Calculated properties

1. cubic diamond (carbon), substitutional Al dopant adjacent to a substitutional Ge dopant (Al_{C}–Ge_{C}), minimum-energy configuration at every charge state: r2SCAN (remark: the pair may not be bound) transition level above valence band (0/-1) 2.64 eV, pressure coefficient of the transition level's height above the valence band (0/-1) 10 meV/GPa, pressure coefficient of the transition level's depth below the conduction band (0/-1) -5 meV/GPa
2. oxygen monovacancy in the near-interface region of nitrogen-incorporated SiO2 on the 4H-SiC polar faces, 0.4 Å into the amorphous SiO2 from interface 1, the Si face, (0001), of 4H-SiC against nitrided SiO2, total charge 0, reaction: Si-Si + HF → Si-F + H-Si: r2SCAN (remark: one path at one site in one model; may include a change elsewhere in the stack; only H's modes are counted; not checked against measurements) zero-point correction to the forward barrier (with hydrogen) -0.156 eV, zero-point correction to the forward barrier (with deuterium) -0.110 eV, zero-point correction to the reverse barrier (with hydrogen) -0.100 eV, zero-point correction to the reverse barrier (with deuterium) -0.071 eV, zero-point correction to the reaction energy (with hydrogen) -0.056 eV, zero-point correction to the reaction energy (with deuterium) -0.039 eV
3. Pt in place of one Ti atom 0.6 Å below the Si/Ti-terminated C54-TiSi2(131) surface, axes a < b < c: rev-vdW-DF2 (remark: this method missed its lab check on pure metals) substitution energy (Pt taken from solid Pt, Ti returned to solid Ti) 0.11 eV, segregation energy (from the like site 4.6 Å deep, negative if this site is favored) -0.80 eV
4. the reaction SiF* → F* + Si* on Ir(100): r2SCAN+rVV10//rev-vdW-DF2 (remark: not checked against measurements) reaction energy (each species adsorbed separately) 1.71 eV
5. beta-gallium oxide (space group C2/m), substitutional Hf impurity at the Ga site adjacent to a Ga vacancy (Hf_{Ga}–V_{Ga}), charge 0, spin 1, on the Ga site with 4 O at a mean 1.84 Å and the Ga site with 4 O at a mean 1.84 Å, about C2h symmetry, nucleus: O with 4 Ga at 1.88 to 2.10 Å, 2.77 Å from the atom with the most spin, mean of 4 alike: DD-PBE0 on HSE06 geometries isotropic ¹⁷O hyperfine coupling a -1.84 MHz, axial ¹⁷O hyperfine coupling b (A∥ = a + 2b) -2.11 MHz, quadrupole coupling eQVzz/h of ¹⁷O -2.30 MHz, net spin on the atom (in its Voronoi cell) 0.021 electrons
6. interstitial H near the Si3N4/GaN(1-100) interface, 0.0 Å into the GaN from interface 2, bonded to 1 N at charge +1, bonded to 1 Si at charge -1, Fermi level at the VBM of GaN, against H2 molecules: HISS (remark: one site in one model; its depth differs with its charge; not checked against measurements) formation energy (charge +1) -3.14 eV, formation energy (charge -1) 4.78 eV
7. gas-phase ion-pair formation e⁻ + Co(CO)(NO)(py) → Co(NO)(py)⁻ (rearranged) + CO⁺ + e⁻, py: pyridine: B2GP-PLYP-D3(BJ)//ωB97X-D3(BJ) (remark: not checked against measurements) thermochemical threshold energy at 0 K 14.17 eV
8. single Zr atom on bicrystalline freestanding monolayer h-BN, 21.8° tilt boundary, 5-7 ring structure with N-N bonds: r2SCAN+rVV10 (remark: this method missed its lab check; the highest hop lies on one face, not in the crossing) energy relative to the free atom (at the transition state for passing through) -0.42 eV, energy relative to bulk Zr (at the transition state for passing through) 5.54 eV, energy relative to an adatom on the pristine sheet (at the transition state for passing through) 0.59 eV